DFT results

r2SCAN+rVV10 shifted to the HSE06 gap predicts that C<sub>12</sub>H<sub>22</sub>CaO<sub>14</sub> (C2) has an E<sub>onset</sub> (direct absorption, α = 1/μm) of 6.76 eV, a calculated absorption onset energy minus bandgap of 0.15 eV, an E<sub>onset</sub> (direct absorption, α = 10/μm) of 7.67 eV, a linear absorption coefficient (direct transitions, 589 nm) of 0.00 per μm and an ideal solar conversion efficiency of a 0.5 micron thick PV cell without phonon-assisted absorption of 0.0 %. r2SCAN+rVV10 shifted to the HSE06 gap predicts that KAgCdS<sub>2</sub> (P2/c) has an E<sub>onset</sub> (direct absorption, α = 1/μm) of 3.58 eV, a calculated absorption onset energy minus bandgap of 0.60 eV, an E<sub>onset</sub> (direct absorption, α = 10/μm) of 3.96 eV, a linear absorption coefficient (direct transitions, 589 nm) of 0.00 per μm and an ideal solar conversion efficiency of a 0.5 micron thick PV cell without phonon-assisted absorption of 0.8 %. r2SCAN+rVV10 shifted to the HSE06 gap gives Ba<sub>2</sub>SiSe<sub>3</sub>S (P2<sub>1</sub>/m) an E<sub>onset</sub> (direct absorption, α = 1/μm) of 3.44 eV, a calculated absorption onset energy minus bandgap of 0.09 eV, an E<sub>onset</sub> (direct absorption, α = 10/μm) of 4.10 eV, a linear absorption coefficient (direct transitions, 589 nm) of 0.00 per μm and an ideal solar conversion efficiency of a 0.5 micron thick PV cell without phonon-assisted absorption of 1.4 %. r2SCAN shifted to the HSE06 gap predicts that ErTaO4 (C2/c) (remark: 4f levels left out) has an E<sub>onset</sub> (direct absorption, α = 1/μm) of 6.04 eV, a calculated absorption onset energy minus bandgap of 0.28 eV, an E<sub>onset</sub> (direct absorption, α = 10/μm) of 6.26 eV, a linear absorption coefficient (direct transitions, 589 nm) of 0.00 per μm and an ideal solar conversion efficiency of a 0.5 micron thick PV cell without phonon-assisted absorption of 0.0 %. r2SCAN+rVV10 shifted to the HSE06 gap predicts that C<sub>9</sub>H<sub>14</sub>Cl<sub>6</sub>N<sub>2</sub>O<sub>4</sub> (P2<sub>1</sub>) has an E<sub>onset</sub> (direct absorption, α = 1/μm) of 5.76 eV, a calculated absorption onset energy minus bandgap of 0.11 eV, an E<sub>onset</sub> (direct absorption, α = 10/μm) of 6.47 eV, a linear absorption coefficient (direct transitions, 589 nm) of 0.00 per μm and an ideal solar conversion efficiency of a 0.5 micron thick PV cell without phonon-assisted absorption of 0.0 %. r2SCAN+rVV10 shifted to the HSE06 gap gives PbYInBr<sub>6</sub> (P-31c) an E<sub>onset</sub> (direct absorption, α = 1/μm) of 3.82 eV, a calculated absorption onset energy minus bandgap of 0.06 eV, an E<sub>onset</sub> (direct absorption, α = 10/μm) of 3.99 eV, a linear absorption coefficient (direct transitions, 589 nm) of 0.00 per μm and an ideal solar conversion efficiency of a 0.5 micron thick PV cell without phonon-assisted absorption of 0.2 %. r2SCAN+U shifted to the HSE06 gap predicts that ScInMo<sub>2</sub>O<sub>8</sub> (P-3m1) has an E<sub>onset</sub> (direct absorption, α = 1/μm) of 3.77 eV, a calculated absorption onset energy minus bandgap of 0.04 eV, an E<sub>onset</sub> (direct absorption, α = 10/μm) of 4.16 eV, a linear absorption coefficient (direct transitions, 589 nm) of 0.00 per μm and an ideal solar conversion efficiency of a 0.5 micron thick PV cell without phonon-assisted absorption of 0.3 %. r2SCAN+U shifted to the HSE06 gap predicts that monoclinic MnO$_{6}$Sr$_{2}$W (C2/m, monoclinic) has an E<sub>onset</sub> (direct absorption, α = 1/μm) of 3.24 eV, a calculated absorption onset energy minus bandgap of 0.22 eV, an E<sub>onset</sub> (direct absorption, α = 10/μm) of 3.36 eV, a linear absorption coefficient (direct transitions, 589 nm) of 0.00 per μm and an ideal solar conversion efficiency of a 0.5 micron thick PV cell without phonon-assisted absorption of 2.8 %. r2SCAN+rVV10 shifted to the HSE06 gap gives CaHBr (Cmcm) an E<sub>onset</sub> (direct absorption, α = 1/μm) of 5.40 eV, a calculated absorption onset energy minus bandgap of 0.00 eV, an E<sub>onset</sub> (direct absorption, α = 10/μm) of 5.98 eV, a linear absorption coefficient (direct transitions, 589 nm) of 0.00 per μm and an ideal solar conversion efficiency of a 0.5 micron thick PV cell without phonon-assisted absorption of 0.0 %. r2SCAN+U shifted to the HSE06 gap gives FrMnVF<sub>6</sub> (Imma) an E<sub>onset</sub> (direct absorption, α = 1/μm) of 3.45 eV, a calculated absorption onset energy minus bandgap of 0.09 eV, an E<sub>onset</sub> (direct absorption, α = 10/μm) of 6.91 eV, a linear absorption coefficient (direct transitions, 589 nm) of 0.00 per μm and an ideal solar conversion efficiency of a 0.5 micron thick PV cell without phonon-assisted absorption of 1.0 %. r2SCAN shifted to the HSE06 gap gives TlAl<sub>3</sub>S<sub>5</sub> (C2/m) an E<sub>onset</sub> (direct absorption, α = 1/μm) of 3.38 eV, a calculated absorption onset energy minus bandgap of 0.70 eV, an E<sub>onset</sub> (direct absorption, α = 10/μm) of 3.73 eV, a linear absorption coefficient (direct transitions, 589 nm) of 0.00 per μm and an ideal solar conversion efficiency of a 0.5 micron thick PV cell without phonon-assisted absorption of 1.6 %. r2SCAN+U shifted to the HSE06 gap predicts that K<sub>2</sub>CeCoO<sub>4</sub> (I-4) has an E<sub>onset</sub> (direct absorption, α = 1/μm) of 2.90 eV, a calculated absorption onset energy minus bandgap of 0.13 eV, an E<sub>onset</sub> (direct absorption, α = 10/μm) of 3.00 eV, a linear absorption coefficient (direct transitions, 589 nm) of 0.00 per μm and an ideal solar conversion efficiency of a 0.5 micron thick PV cell without phonon-assisted absorption of 5.7 %. r2SCAN+rVV10 shifted to the HSE06 gap predicts that C<sub>6</sub>H<sub>8</sub>Cl<sub>3</sub>NO (P2<sub>1</sub>/c) has an E<sub>onset</sub> (direct absorption, α = 1/μm) of 4.84 eV, a calculated absorption onset energy minus bandgap of 0.23 eV, an E<sub>onset</sub> (direct absorption, α = 10/μm) of 4.95 eV, a linear absorption coefficient (direct transitions, 589 nm) of 0.00 per μm and an ideal solar conversion efficiency of a 0.5 micron thick PV cell without phonon-assisted absorption of 0.0 %. r2SCAN+rVV10 shifted to the HSE06 gap predicts that BiZnO<sub>2</sub>Cl (P2<sub>1</sub>/m) has an E<sub>onset</sub> (direct absorption, α = 1/μm) of 5.09 eV, a calculated absorption onset energy minus bandgap of 0.48 eV, an E<sub>onset</sub> (direct absorption, α = 10/μm) of 5.24 eV, a linear absorption coefficient (direct transitions, 589 nm) of 0.00 per μm and an ideal solar conversion efficiency of a 0.5 micron thick PV cell without phonon-assisted absorption of 0.0 %. r2SCAN+rVV10 shifted to the HSE06 gap predicts that C<sub>2</sub>H<sub>2</sub>CdIN<sub>3</sub>S (Pbcn) has an E<sub>onset</sub> (direct absorption, α = 1/μm) of 4.46 eV, a calculated absorption onset energy minus bandgap of 0.02 eV, an E<sub>onset</sub> (direct absorption, α = 10/μm) of 4.53 eV, a linear absorption coefficient (direct transitions, 589 nm) of 0.00 per μm and an ideal solar conversion efficiency of a 0.5 micron thick PV cell without phonon-assisted absorption of 0.0 %. r2SCAN shifted to the HSE06 gap predicts that PrAl3(BO3)4 (C2/c) (remark: 4f levels left out) has an E<sub>onset</sub> (direct absorption, α = 1/μm) of 7.17 eV, a calculated absorption onset energy minus bandgap of 0.35 eV, an E<sub>onset</sub> (direct absorption, α = 10/μm) of 8.04 eV, a linear absorption coefficient (direct transitions, 589 nm) of 0.00 per μm and an ideal solar conversion efficiency of a 0.5 micron thick PV cell without phonon-assisted absorption of 0.0 %. r2SCAN shifted to the HSE06 gap gives Sm3TaO7 (C2221) (remark: 4f levels left out) an E<sub>onset</sub> (direct absorption, α = 1/μm) of 5.49 eV, a calculated absorption onset energy minus bandgap of 0.37 eV, an E<sub>onset</sub> (direct absorption, α = 10/μm) of 5.93 eV, a linear absorption coefficient (direct transitions, 589 nm) of 0.00 per μm and an ideal solar conversion efficiency of a 0.5 micron thick PV cell without phonon-assisted absorption of 0.0 %. r2SCAN shifted to the HSE06 gap predicts that Ag<sub>2</sub>PdF<sub>4</sub> (I4/mmm) has an E<sub>onset</sub> (direct absorption, α = 1/μm) of 3.87 eV, a calculated absorption onset energy minus bandgap of 0.57 eV, an E<sub>onset</sub> (direct absorption, α = 10/μm) of 3.97 eV, a linear absorption coefficient (direct transitions, 589 nm) of 0.00 per μm and an ideal solar conversion efficiency of a 0.5 micron thick PV cell without phonon-assisted absorption of 0.2 %. r2SCAN shifted to the HSE06 gap+SOC predicts that LiTl<sub>2</sub>SrBr<sub>5</sub> (Cmc2<sub>1</sub>) has an E<sub>onset</sub> (direct absorption, α = 1/μm) of 3.60 eV, a calculated absorption onset energy minus bandgap of 0.10 eV, an E<sub>onset</sub> (direct absorption, α = 10/μm) of 4.02 eV, a linear absorption coefficient (direct transitions, 589 nm) of 0.00 per μm and an ideal solar conversion efficiency of a 0.5 micron thick PV cell without phonon-assisted absorption of 0.9 %. r2SCAN+rVV10 shifted to the HSE06 gap gives CsK<sub>2</sub>AgBr<sub>4</sub> (Cmcm) an E<sub>onset</sub> (direct absorption, α = 1/μm) of 4.37 eV, a calculated absorption onset energy minus bandgap of 0.05 eV, an E<sub>onset</sub> (direct absorption, α = 10/μm) of 4.95 eV, a linear absorption coefficient (direct transitions, 589 nm) of 0.00 per μm and an ideal solar conversion efficiency of a 0.5 micron thick PV cell without phonon-assisted absorption of 0.0 %. r2SCAN shifted to the HSE06 gap predicts that K<sub>2</sub>SiH<sub>2</sub>F<sub>4</sub> (C2/m) has an E<sub>onset</sub> (direct absorption, α = 1/μm) of 8.19 eV, a calculated absorption onset energy minus bandgap of 0.00 eV, an E<sub>onset</sub> (direct absorption, α = 10/μm) of 8.48 eV, a linear absorption coefficient (direct transitions, 589 nm) of 0.00 per μm and an ideal solar conversion efficiency of a 0.5 micron thick PV cell without phonon-assisted absorption of 0.0 %. r2SCAN shifted to the HSE06 gap predicts that MgSe<sub>2</sub>O<sub>5</sub> (Pbcn) has an E<sub>onset</sub> (direct absorption, α = 1/μm) of 4.68 eV, a calculated absorption onset energy minus bandgap of 0.29 eV, an E<sub>onset</sub> (direct absorption, α = 10/μm) of 5.05 eV, a linear absorption coefficient (direct transitions, 589 nm) of 0.00 per μm and an ideal solar conversion efficiency of a 0.5 micron thick PV cell without phonon-assisted absorption of 0.0 %. r2SCAN shifted to the HSE06 gap predicts that CaAgF<sub>3</sub> (Pnma) has an E<sub>onset</sub> (direct absorption, α = 1/μm) of 5.04 eV, a calculated absorption onset energy minus bandgap of 0.82 eV, an E<sub>onset</sub> (direct absorption, α = 10/μm) of 7.08 eV, a linear absorption coefficient (direct transitions, 589 nm) of 0.00 per μm and an ideal solar conversion efficiency of a 0.5 micron thick PV cell without phonon-assisted absorption of 0.0 %. r2SCAN shifted to the HSE06 gap predicts that Sm<sub>2</sub>Si<sub>2</sub>O<sub>7</sub> (P-1) (remark: 4f levels left out) has an E<sub>onset</sub> (direct absorption, α = 1/μm) of 7.23 eV, a calculated absorption onset energy minus bandgap of 0.34 eV, an E<sub>onset</sub> (direct absorption, α = 10/μm) of 7.64 eV, a linear absorption coefficient (direct transitions, 589 nm) of 0.00 per μm and an ideal solar conversion efficiency of a 0.5 micron thick PV cell without phonon-assisted absorption of 0.0 %. r2SCAN shifted to the HSE06 gap gives CmSi<sub>3</sub>N<sub>5</sub> (P2<sub>1</sub>2<sub>1</sub>2<sub>1</sub>) an E<sub>onset</sub> (direct absorption, α = 1/μm) of 4.94 eV, a calculated absorption onset energy minus bandgap of 0.10 eV, an E<sub>onset</sub> (direct absorption, α = 10/μm) of 5.24 eV, a linear absorption coefficient (direct transitions, 589 nm) of 0.00 per μm and an ideal solar conversion efficiency of a 0.5 micron thick PV cell without phonon-assisted absorption of 0.0 %. r2SCAN shifted to the HSE06 gap predicts that Gd<sub>2</sub>Hf<sub>2</sub>O<sub>5</sub>S<sub>2</sub> (I4/mmm) has an E<sub>onset</sub> (direct absorption, α = 1/μm) of 3.81 eV, a calculated absorption onset energy minus bandgap of 0.37 eV, an E<sub>onset</sub> (direct absorption, α = 10/μm) of 4.21 eV, a linear absorption coefficient (direct transitions, 589 nm) of 0.00 per μm and an ideal solar conversion efficiency of a 0.5 micron thick PV cell without phonon-assisted absorption of 0.2 %. r2SCAN shifted to the HSE06 gap predicts that NaYVO4F (C2/m) has an E<sub>onset</sub> (direct absorption, α = 1/μm) of 5.22 eV, a calculated absorption onset energy minus bandgap of 0.05 eV, an E<sub>onset</sub> (direct absorption, α = 10/μm) of 5.46 eV, a linear absorption coefficient (direct transitions, 589 nm) of 0.00 per μm and an ideal solar conversion efficiency of a 0.5 micron thick PV cell without phonon-assisted absorption of 0.0 %. r2SCAN shifted to the HSE06 gap gives AlNpO3 (R-3c) an E<sub>onset</sub> (direct absorption, α = 1/μm) of 2.89 eV, a calculated absorption onset energy minus bandgap of 0.02 eV, an E<sub>onset</sub> (direct absorption, α = 10/μm) of 3.07 eV, a linear absorption coefficient (direct transitions, 589 nm) of 0.00 per μm and an ideal solar conversion efficiency of a 0.5 micron thick PV cell without phonon-assisted absorption of 5.9 %. r2SCAN shifted to the HSE06 gap gives Ba<sub>2</sub>Ga<sub>2</sub>SiO<sub>7</sub> (P2<sub>1</sub>) an E<sub>onset</sub> (direct absorption, α = 1/μm) of 5.38 eV, a calculated absorption onset energy minus bandgap of 0.29 eV, an E<sub>onset</sub> (direct absorption, α = 10/μm) of 6.41 eV, a linear absorption coefficient (direct transitions, 589 nm) of 0.00 per μm and an ideal solar conversion efficiency of a 0.5 micron thick PV cell without phonon-assisted absorption of 0.0 %. r2SCAN+rVV10 shifted to the HSE06 gap gives C2H6N4S2 (C2/c) an E<sub>onset</sub> (direct absorption, α = 1/μm) of 4.83 eV, a calculated absorption onset energy minus bandgap of 0.14 eV, an E<sub>onset</sub> (direct absorption, α = 10/μm) of 4.91 eV, a linear absorption coefficient (direct transitions, 589 nm) of 0.00 per μm and an ideal solar conversion efficiency of a 0.5 micron thick PV cell without phonon-assisted absorption of 0.0 %. r2SCAN shifted to the HSE06 gap gives Fr2RaNb2O7 (C2/m) an E<sub>onset</sub> (direct absorption, α = 1/μm) of 4.54 eV, a calculated absorption onset energy minus bandgap of 0.78 eV, an E<sub>onset</sub> (direct absorption, α = 10/μm) of 5.06 eV, a linear absorption coefficient (direct transitions, 589 nm) of 0.00 per μm and an ideal solar conversion efficiency of a 0.5 micron thick PV cell without phonon-assisted absorption of 0.0 %. r2SCAN shifted to the HSE06 gap predicts that Ac2SF4 (R-3m) has an E<sub>onset</sub> (direct absorption, α = 1/μm) of 5.31 eV, a calculated absorption onset energy minus bandgap of 0.02 eV, an E<sub>onset</sub> (direct absorption, α = 10/μm) of 5.77 eV, a linear absorption coefficient (direct transitions, 589 nm) of 0.00 per μm and an ideal solar conversion efficiency of a 0.5 micron thick PV cell without phonon-assisted absorption of 0.0 %.